Computed values

crystal & symmetry & case & method & remark & result \\
\hline
W(110) (clean surface) & - & MoCl5 adsorbed on a full inhibitor layer of 1,2-ethanedithiol (bound by ethanedithiol → C2H4* + 2 S* + H2; 2.0 per nm²), 1.48 nm² supercell, gas pressure 10 Pa & transition-state theory on rev-vdW-DF2//r2SCAN+rVV10 & not checked against measurements; with estimated vibrations & lg θ$_{eq}$ for molecular adsorption at 400 °C, with no reactions considered -6.7 \\
osmium & P6$_3$/mmc, #194 & substitutional Cu & PBEsol on r2SCAN geometries & not checked against measurements & solution energy of Cu relative to bulk Cu 1.42 eV \\
clean (10$\bar{1}$0)-oriented AlN surface & - & P atom (bonded to 3 H, and to Al of the surface) of intact adsorbed PH3, areal coverage of 1.08 per square nanometer & PBEsol ΔSCF on r2SCAN+rVV10 geometries & its lab check passed, but had no case like this & P 2p3/2 core-level binding energy (CLBE, from the surface's pre-adsorption vacuum level, aligned to one measured peak) 136.61 eV \\
Ru(0001)-(2×2) with 0.25 ML of O in hcp sites & - & Si atom (in Cl2Si; bonded to 2 Cl, and to O and Ru of the surface) of reacted SiCl4 (split into Cl2Si (on O and Ru) and 2 × Cl (on Ru)), areal coverage of 0.99 per square nanometer & PBEsol ΔSCF on r2SCAN+rVV10 geometries & its lab check passed, but had no case like this; other products may be lower & binding energy E$_b$ of the silicon 2p3/2 level with respect to the Fermi energy after calibration to one experimental line 100.81 eV \\